Calculated properties

Crystal, System, Method, Remark, Core-level C 1s binding-energy shift (relative to C bonded to 3 H and C in gaseous BuPO3H2) [eV]
dehydrated amorphous SiO2 surface exposing strained silicon atoms and bearing 1.4 free OH groups per square nanometer, "C atom (in C4H10O3P; bonded to 3 H and C) of reacted BuPO3H2 (split into C4H10O3P (on Si) and H (on O)), areal coverage of 0.69 per square nanometer", HSE06 ΔSCF on r2SCAN+rVV10 geometries, "not checked against measurements; one small patch, and a learned potential made the glass; the surface is metastable, as it has a lower form; other products may be lower", -0.21